First-principles data

Mg8Rh2Pd intermetallic in C2/m, #12, (112) facet, Mg termination above Mg6Rh2Pd | DFT (r2SCAN) | work function Φ 3.92 eV
Li4SeO5 in C2/c, #15, point defect v_O, 8f (0.18, 0.33, 0.66) | r2SCAN with HSE06 band edges (remark: further charges may be stable) | (2+/+) double donor level above the valence band 2.20 eV | (2+/+) double donor level below the conduction band 2.61 eV | (+/0) donor level above the valence band 2.38 eV | (+/0) donor level below the conduction band 2.43 eV
cubic diamond (C), Sn_C–Si_C complex | hybrid DFT (HSE06) (remark: Si_C–Sn_C(-2) may not be converged) | metastable (-/2-) double acceptor level above the valence band 4.27 eV | metastable (-/2-) double acceptor level below the conduction band 1.03 eV
HfV2 intermetallic in I4_122, #98, (110) facet, 2 V termination above Hf and, on the other side, Hf termination above 2 V | DFT (r2SCAN) | mean specific surface energy 2.36 J/m² | mean surface stress (fxx + fyy)/2 (tension positive) 0.7 N/m